Formula & Space group & Case & Theory & Remark & Result & measured \\
\hline
Mg4IrPtIn2 & P-6m2 & (11-20) surface, 11.5 Å film & r2SCAN+SOC & - & density of states N(E) averaged over approximately E$_F$ ± 0.2 eV 0.525 states/eV per atom & - \\
GaCu$_2$NiSc$_4$ & No. 166 & (11$\bar{2}$0) surface, 11.4 Å thick film & DFT (LDA) & - & density of states N(E) averaged over approximately E$_F$ ± 0.2 eV 0.842 states/eV per atom & - \\
Pd$_2$Sr$_2$Ba & No. 36 & - & DFT (LDA) & - & density of states N(E) averaged over approximately E$_F$ ± 0.2 eV 0.464 states/eV per atom & - \\
Sc$_4$ZnC$_2$Bi & No. 187 & (11$\bar{2}$0) surface, 8.4 Å thick film & TASK & - & density of states N(E) averaged over approximately E$_F$ ± 0.2 eV 0.513 states/eV per atom & - \\
Cu$_3$NiPt$_2$ & - & slab model of the (001) surface, thickness t ≈ 11 Å (ordered-cell indices), Fe substitution at the outermost Cu sites & DFT-PBEsol & doubtful & density of states N(E) averaged over approximately E$_F$ ± 0.2 eV 0.953 states/eV per atom; near-E$_F$ spin polarization -33.18 % & - \\
SmNi2Si2 & I4/mmm & (100) surface, 4.0 Å film & r2SCAN+SOC & - & density of states N(E) averaged over approximately E$_F$ ± 0.2 eV 1.131 states/eV per atom; maximum atom-resolved spin moment 5.376 μB; largest absolute orbital contribution to an atom's magnetic moment 0.646 μB & - \\
Fe & P6/mmm & - & DFT (LDA) & - & density of states N(E) averaged over approximately E$_F$ ± 0.2 eV 1.724 states/eV per atom; mean carrier speed at the Fermi energy 2.389 10⁵ m/s; maximum atom-resolved spin moment 0.000 μB & Fe (γ (fcc), Fm-3m): ordered moment = 0.7 μB (for Fe, approximate, metastable γ-Fe at low temperature) \\
CaIn2Ga2 & I4/mmm & (100) surface, 6.8 Å film & DFT-r2SCAN & - & density of states N(E) averaged over approximately E$_F$ ± 0.2 eV 0.507 states/eV per atom & - \\